DFT results

amorphous In-Ga-Zn-O (In:Ga:Zn = 3:2:1), O atom (bonded to 1 In and 3 Ga at 1.91 to 2.13 Å), defect-free, quenched sample 7 by r2SCAN (remark: such values missed their lab check; a learned potential made the glass) → C_Q (e²qQ/h) of ¹⁷O 1.51 MHz, asymmetry parameter η of the electric field gradient tensor 0.71
amorphous In-Ga-Zn-O (In:Ga:Zn = 2:3:1), In atom (bonded to 5 O at 2.07 to 2.17 Å) (the higher in coupling of 2 such), defect-free, quenched sample 5 by HSE06 on r2SCAN geometries (remark: such values missed their lab check, which had only other elements; a learned potential made the glass) → ¹¹⁵In nuclear quadrupole coupling constant (C_Q) 156 MHz
substitutional Zr atom in the top layer of W(110) by rev-vdW-DF2 (remark: this method missed its lab check on pure metals) → E_f(Zr_W) with respect to solid Zr and W -1.24 eV, segregation energy E_seg with respect to the same type of site at a depth of 4.4 Å (negative if this site is favoured) -1.16 eV
one Ta atom on free-standing pristine monolayer 1H-MoS2, at 2% biaxial tension by rev-vdW-DF2 on r2SCAN+rVV10 geometries (remark: not checked against measurements; a lower state that displaces an atom of the sheet isn't counted) → penetration barrier through the sheet from the most stable site 1.73 eV
wurtzite AlN (P63mc), Mg on Al's site next to Si on Al's site, charge +1, spin 1/2, about C1 symmetry, nucleus: Si with 4 N at 1.74 to 1.79 Å, part of the defect, 3.78 Å from the atom with the most spin by PBEsol on HSE06 geometries → spin-up minus spin-down electron count in the atom's Voronoi cell 0.000 electrons
amorphous In-Ga-Zn-O (In:Ga:Zn = 4:1:1), In atom (bonded to 5 O; 3.88 Å from the defect) at an O vacancy holding one H (charge -1; as H on metal; the missing O was bonded to 3 In and 1 Zn; nearest metals In at 1.9 Å, Zn at 2.2 Å, In at 2.3 Å, In at 2.5 Å and Ga at 3.2 Å) by HSE06 on r2SCAN geometries (remark: such values missed their lab check, which had only other elements; a learned potential made the glass; it may ionize in a larger cell; metals trap two of the electrons, and in HSE06 such forms are almost never as stable as charge +1) → ¹¹⁵In nuclear quadrupole coupling constant (C_Q) 191 MHz
the reactant complex of the gas-phase ligand exchange Ti(N(CH3)2)3Cp + Al(CH3)3 → Ti(N(CH3)2)2(CH3)Cp + Al(N(CH3)2)(CH3)2, singlet by ωB97X-D3(BJ) → r_Al–N (bond formed during the reaction) 2.05 angstrom, MBO of the Al–N bond that forms in the reaction 0.44
(01-12) InF3, ligand transfer F* + SiCl4 → Cl* + SiFCl3, which hands Cl to a top In atom (originally bonded to 6 F), 1.17 nm² cell by r2SCAN+rVV10 (remark: not checked against measurements) → energy of the most stable bound state found, relative to the separated reactants -1.30 eV, energy change from the most tightly bound state found to the separated products 0.44 eV